Calculated properties

H adatom on Ti(0001) by DFT-PBEsol (remark: the program warned about an electronic state) → nearest-neighbor Ti distance at the saddle point of the minimum-barrier hop 1.90 angstrom, saddle-point height over the outermost atom of the clean surface, lowest-energy hopping path 1.17 angstrom, magnitude of the adatom's Hirshfeld spin moment at the transition state of the lowest-barrier hop 0.01 Bohr magnetons